Computed values

TiTaWAl (space group P4mm) was studied in optB88-vdW (remark: doubtful: it includes the strain energy of another functional's geometry), where its E_form equals -0.21 eV/atom.
Tin replacing manganese in CaMnF5 (space group C2/c) (1 in 4) was studied in HISS (remark: not the ground state), where its calculated energy of the lowest unoccupied state relative to the highest occupied state equals 0.000 eV, its net spin magnetization integrated over the cell equals 13 Bohr magnetons and its maximum local spin moment equals 3.931 Bohr magnetons.
Within LDA, Hf6GaBi2(10-10) (space group P-62m) (6.6 Å film) is found to have a calculated band gap of 0.00 eV.
Within OFR2, cesium replacing barium in BaSi2 (space group P6/mmm) (1 in 12) (remark: doubtful: it includes the strain energy of another functional's geometry) is found to have a substitutional energy of 1.88 eV.